Computed values

Task: estimate the r²SCAN+rVV10 result for Nb3Si2(111)/CuSbS2(100) (remark: this method failed a lab check: work of separation).
Answer: work of separation 2.48 J/m²

Task: estimate the r²SCAN+rVV10 result for BeS(110)/orthorhombic SrZrO3(001).
Answer: work of separation 2.04 J/m², shortest distance across 1.56 Å and interface dipole 2.34 eV

Task: estimate the r²SCAN+rVV10 result for AlInN2(110) [wurtzite (10-10)]/Ag2BaS2(10-11).
Answer: work of separation 1.10 J/m², shortest distance across 2.22 Å and interface dipole 0.90 eV

Task: estimate the r²SCAN+rVV10 with HSE06 band edges result for a film of Mg3Sb2(0001) on VS4(11-1).
Answer: valence offset (film less substrate) 1.32 eV and conduction offset (film less substrate) 0.28 eV

Q: What does HSE06 with spin–orbit coupling give for the In0.6875Al0.3125As0.25P0.75/InP heterojunction, (001) orientation, at the in-plane lattice constant of InP?
A: The electron barrier from the first layer into the second is -0.299 eV, the hole barrier from the first layer into the second is 0.040 eV, the calculated first layer's gap is 1.644 eV and the calculated second layer's gap is 1.384 eV.

Q: What does r²SCAN+rVV10 give for the Ce(111)/ζ-Fe2N-type Mo2C(111) interface?
A: The spacing is 1.58 Å.

Task: estimate the r²SCAN+rVV10 result for the ML ZrSe2/NbN(100) interface.
Answer: unrelaxed work of separation 1.386 J/m², spacing 2.718 Å, work function of the contact 3.214 eV and change of vacuum level on adding the sheet 1.787 eV

Task: estimate the r²SCAN with HSE06 band edges result for ScAs on 6H-SiC(000-1) (remark: this method failed its lab check).
Answer: electron barrier 1.91 eV and hole barrier 1.00 eV